Simulation summary

crystal	symmetry	system	method	remark	defect formation energy [eV]
C2SiTi2W	No. 156	neutral point defect H_i, 48 atoms per supercell, pure elements as reference	DFT-HSE06	doubtful: it includes the strain energy of another functional's geometry	0.61